crystal	symmetry	measured	theory	calculated bandgap [eV]
Ge₄La₅	No. 62	-	r²SCAN	0.00
GeS (germanium monosulfide)	No. 160	GeS (Pnma): band gap 1.6 eV	r2SCAN+rVV10	0.45